Calculated properties

## Zn3BiI3 in Pm
DFT-LDA results
remark: doubtful: it includes the strain energy of another functional's geometry
formation energy: -0.46 eV atom⁻¹

## FrLi2As in Pmmn, orthorhombic
r2SCAN+D3(BJ)+SOC results
formation energy: -0.71 eV atom⁻¹